Calculated properties

When Pd in place of one Si atom in the top plane of the Si-terminated MnP-type RhSi(011) surface (axes b < a < c) is calculated with rev-vdW-DF2, the z(Pd) − z(top atoms of clean surface) is 0.55 angstrom, the displacement Δr of Pd from its nominal lattice site is 0.60 angstrom, the shortest d(Pd–Si) is 2.49 angstrom, the shortest d(Pd–Rh) is 2.63 angstrom, the atoms-in-molecules (AIM) charge of palladium is -0.19 e and the max. host atom displacement is 0.21 angstrom. We ran rev-vdW-DF2 on Pd in place of one Ni atom in the top plane of the Ni-terminated δ-Ni2Si(100) surface (axes b < a < c) and found that its z(Pd) − z(top atoms of clean surface) is 0.25 angstrom, its displacement Δr of Pd from its nominal lattice site is 0.25 angstrom, its shortest d(Pd–Si) is 2.40 angstrom, its shortest d(Pd–Ni) is 2.62 angstrom, its atoms-in-molecules (AIM) charge of palladium is -0.44 e and its max. host atom displacement is 0.06 angstrom.